First-principles data

[HSE06] InCs2Cl5 in P4/mmm, tetragonal: calculated band gap = 4.22 eV
[HSE06] Ta2CdBa3O9 in P-3m1, trigonal: calculated band gap = 5.16 eV
[HSE06] CsSbO2 in C2/c, monoclinic: calculated band gap = 3.41 eV
[HSE06] HgMg2Te3 in I-4m2, tetragonal: calculated band gap = 1.81 eV
[HSE06] CdV2O6 in Pnma: calculated band gap = 3.79 eV
[HSE06] SnZnCs2Te4 in I-42m, tetragonal: calculated band gap = 1.71 eV
[r2SCAN+rVV10] Nb2SrO4 in Pbcm, orthorhombic: calculated band gap = 1.31 eV
[r2SCAN+rVV10] CdHg2MgTe4 in I-4, tetragonal: calculated band gap = 0.82 eV